Computed values

* NiAs-type aluminum phosphide (10-10) surface (space group #194), 18.6 Å thick: LDA (remark: doubtful: it includes the strain energy of another functional's geometry) surface formation energy 1.35 J m⁻²
* ScBiS2 (010) surface (space group #15), 7.3 Å thick: PET-OMat-S (machine-learned potential) surface formation energy 0.40 J m⁻²
* Ti3MoRh2 (10-10) surface (space group #164), 3.8 Å thick: r²SCAN surface formation energy 2.61 J m⁻²
* InBiTe2 (space group R-3m), (11-20) surface, 9.0 Å film: r²SCAN surface formation energy 0.28 J m⁻²
* HfAlC2 (110) surface (space group #123), 11.3 Å thick: HISS (remark: doubtful: it includes the strain energy of another functional's geometry) surface formation energy 1.37 J m⁻²
* Zr2RhAu6 (010) surface (space group #12), 7.7 Å thick: r²SCAN surface formation energy 1.56 J m⁻²
* CuPt-ordered In2PAs (space group R3m), (11-20) surface, 4.2 Å film: PET-MAD-S 1.6 (machine-learned potential) surface formation energy 0.53 J m⁻²
* Ba3Sr (100) surface (space group #12), 15.3 Å thick: r²SCAN+D3(BJ)+SOC (remark: doubtful: it includes the strain energy of another functional's geometry) surface formation energy 0.36 J m⁻²